[HSE06 on r2SCAN geometries] a-InGaZnO (In:Ga:Zn = 2:1:1), In atom (bonded to 6 O; 3.02 Å from the defect) at interstitial H (charge -1; as H on metal; nearest metals Ga at 1.9 Å, In at 2.0 Å, Zn at 2.5 Å, In at 3.0 Å and In at 3.1 Å) (remark: such values missed their lab check, which had only other elements; a learned potential made the glass; usually not the lowest form at this charge): ¹¹⁵In quadrupolar coupling constant C_Q = -248 MHz